Computed values

3C-carborundum (F-43m), interstitial H atom, 1E20 defects/cc, defect charge -1, free-carrier scattering off by PBEsol (partly with r²SCAN force constants) + T-matrix and Boltzmann transport (remark: the same calculation in r2SCAN missed its lab check on dopants that give free carriers; the defect's scattering is probably a little low; may not be converged in the phonon mesh) -> lattice thermal conductivity κ_L at room temperature for a boundary mean free path of 20 nm 32.4 W m-1 K-1, lattice thermal conductivity κ_L at room temperature for a boundary mean free path of 100 nm 80.2 W m-1 K-1, lattice thermal conductivity κ_L at room temperature for a boundary mean free path of 1000 nm 168 W m-1 K-1